Relaxed structures from a DFT study of Zn on Al's site next to interstitial H in AlN (P63mc)

They can include metastable forms, forms that only their symmetry keeps from distorting, and reference structures, such as a clean host or a free molecule. Many lattices were held, and may come from another functional. Learned potentials proposed many of the starting structures, and made any amorphous part.

A supercell with the defect (79 Al, 1 H, 80 N and 1 Zn atoms, charge +1, net moment 1 μB), relaxed in HSE06:
161
Lattice="-12.4285 0 0 6.2142 -5.3817 9.9579 -1.5536 13.4542 0" pbc="T T T"
Al -12.455 1.831 0.022
Al -6.204 1.791 0.004
Al -3.108 1.802 0.004
Al -10.894 4.518 0.003
Al -7.771 4.498 0.004
Al -1.561 4.493 0.001
Al -12.436 7.186 0.002
Al -9.325 7.177 0
Al -6.211 7.177 0.007
Al -3.11 7.175 0.004
Al -7.76 9.851 0.005
Al -4.658 9.867 0.007
Al -1.555 9.86 0.005
Al -12.416 12.511 0.016
Al -6.21 12.55 0
Al -3.104 12.557 0.006
H -9.36 1.791 1.143
N -10.869 -0.89 1.904
N -7.767 -0.895 1.897
N -4.659 -0.896 1.903
N -1.55 -0.892 1.905
N -6.225 1.787 1.898
N -3.106 1.795 1.897
N 0.008 1.794 1.907
N -10.874 4.486 1.904
N -7.779 4.478 1.902
N -4.668 4.474 1.898
N -1.551 4.479 1.9
N -9.324 7.173 1.9
N -6.215 7.174 1.909
N -3.107 7.172 1.906
N -0.001 7.177 1.9
N -10.873 9.871 1.899
N -7.765 9.86 1.908
N -4.658 9.868 1.912
N -1.552 9.866 1.905
N -9.33 1.791 2.154
Al -4.657 0.901 2.485
Al -1.559 0.902 2.492
Al -6.22 3.585 2.494
Al -3.108 3.59 2.49
Al 0.001 3.594 2.503
Al -10.879 6.286 2.494
Al -7.771 6.281 2.487
Al -4.661 6.27 2.48
Al -1.549 6.276 2.485
Al -9.323 8.966 2.486
Al -6.21 8.968 2.493
Al -3.105 8.966 2.49
Al 0.005 8.968 2.486
Al -10.869 11.659 2.5
Al -7.765 11.655 2.482
Al -4.659 11.663 2.49
Al -1.554 11.657 2.487
Al -10.928 0.866 2.571
Al -7.722 0.865 2.552
Al -9.327 3.647 2.558
N -9.322 -1.792 4.397
N -6.222 -1.789 4.378
N -3.106 -1.787 4.4
N 0.007 -1.79 4.381
N -7.762 0.893 4.428
N -4.663 0.91 4.38
N -1.552 0.908 4.386
N 1.541 0.89 4.441
N -9.324 3.599 4.434
N -6.22 3.587 4.393
N -3.106 3.588 4.389
N 0.005 3.587 4.398
N -7.772 6.275 4.387
N -4.661 6.268 4.377
N -1.544 6.272 4.381
N 1.554 6.278 4.394
N -9.323 8.967 4.385
N -6.209 8.971 4.408
N -3.103 8.967 4.4
N 0.008 8.966 4.383
Al -3.102 7.153 4.949
Al -7.77 -0.902 4.998
Al -4.676 -0.883 4.952
Al -1.54 -0.884 4.959
Al 1.554 -0.906 5.004
Al -9.323 1.795 5.008
Al -6.211 1.8 4.996
Al -3.108 1.797 4.979
Al -0.008 1.801 5.006
Al -7.764 4.488 4.999
Al -4.661 4.477 4.976
Al -1.552 4.481 4.98
Al 1.547 4.492 5.004
Al -9.322 7.174 4.978
Al -6.212 7.158 4.952
Al 0.001 7.174 4.977
Al -7.779 9.874 4.952
Al -4.65 9.872 4.965
Al -1.537 9.87 4.955
Al 1.555 9.864 4.978
N -4.69 -0.873 6.842
N -3.099 7.136 6.841
N -6.227 -3.576 6.855
N -3.09 -3.579 6.912
N 0.027 -3.582 6.85
N 3.112 -3.588 6.879
N -7.774 -0.898 6.891
N -1.533 -0.878 6.852
N 1.553 -0.902 6.897
N -6.22 1.802 6.889
N -3.108 1.79 6.88
N 0.001 1.799 6.897
N 3.104 1.794 6.899
N -7.767 4.485 6.893
N -4.66 4.475 6.878
N -1.549 4.473 6.88
N 1.552 4.488 6.897
N -9.317 7.177 6.882
N -6.211 7.153 6.854
N 0.002 7.174 6.881
Al -6.249 8.945 7.343
Al -3.117 -1.7 7.381
Al -3.034 8.913 7.373
Al -6.219 -1.784 7.462
Al -0.002 -1.795 7.464
Al 3.106 -1.796 7.476
Al -7.77 0.9 7.476
Al -4.67 0.912 7.47
Al -1.55 0.908 7.475
Al 1.552 0.896 7.48
Al -6.214 3.591 7.477
Al -3.105 3.584 7.468
Al 0.003 3.589 7.482
Al 3.106 3.59 7.479
Al -7.77 6.274 7.468
Al -4.654 6.265 7.455
Al -1.543 6.26 7.466
Al 1.556 6.281 7.475
Al 0.012 8.967 7.463
Al 3.105 8.97 7.46
N -4.789 -4.561 9.278
N -1.442 -4.585 9.277
Zn -3.022 -3.534 9.256
N -3.136 -1.648 9.28
N 1.564 -4.489 9.366
N 4.666 -4.483 9.366
N -6.216 -1.784 9.366
N -0.017 -1.804 9.368
N 3.104 -1.794 9.374
N -4.674 0.919 9.369
N -1.551 0.906 9.375
N 1.551 0.892 9.379
N 4.658 0.901 9.376
N -6.215 3.596 9.375
N -3.103 3.587 9.37
N 0.008 3.585 9.381
N 3.107 3.589 9.379
N -7.766 6.279 9.372
N -4.653 6.274 9.36
N -1.538 6.255 9.37
N 1.562 6.281 9.376
Al 1.546 -0.902 9.957
Al -4.655 4.477 9.957
Al -3.089 7.138 9.956
